Computed values

pristine Si(001)(2×1), band of the wag of AsH2 bonded to Ge (one mode per cell) at the reacting site after the step AsH3(g) → AsH2* + H* (at neighbouring atoms of two dimers in one row (bare Ge and bare Ge)), in-plane cell area of 2.4 nm²
functional: r2SCAN+rVV10
remark: not checked against measurements; this method's intensities are noisy on Si and Ge, and weak ones by twofold or more; the product may have lower forms
IR intensity per cell with the field normal to the surface: 4.8 km/mol

(101) surface of α-cristobalite SiO2 with 4.9 Q³ silanols/nm², band of the O-H stretch of OH bonded to Si (2 modes per cell) at the reacting site before the step O-H* + Hf(NEtMe)4 → O-Hf(NEtMe)3* + HNEtMe, in-plane cell area of 1.6 nm²
functional: rev-vdW-DF2
remark: not checked against measurements
IR intensity per cell with the field normal to the surface: 6.0 km/mol